DFT results

Ti5MoN6 (titanium molybdenum nitride) in No. 12 was studied in r²SCAN, where its elongation of the equilibrium morphology equals 1, its Wulff shape flatness equals 1.01, its Wulff-shape surface energy Σγ_hkl A_hkl/ΣA_hkl equals 1.39 J m⁻², its formation energy of a 5-nanometer particle equals -1.562 eV atom⁻¹ and its degree of sphericity of the equilibrium crystal habit equals 0.81.

Within r²SCAN, La4Mg7Ge6 (lanthanum magnesium germanide) in No. 12 is found to have an elongation of the equilibrium morphology of 1.03, a Wulff shape flatness of 1.098, a largest {hkl} Wulff area fraction of 14 %, a Wulff-shape surface energy Σγ_hkl A_hkl/ΣA_hkl of 0.92 J m⁻², a formation energy of a 5-nanometer particle of -0.491 eV atom⁻¹ and a degree of sphericity of the equilibrium crystal habit of 0.94.